Simulation summary

- fourth intermediate in the aqueous cleavage of the Si-N bond of Si(NH2)3-NHSiF3 (a cluster model of silicon nitride) by acid hydrolysis with H3O⁺, 3 further explicit waters, etchant at 1 mol/L, associative path; at this point: adduct: B3LYP-D4/C-PCM Si-N distance (bond to the leaving group) 1.809 Å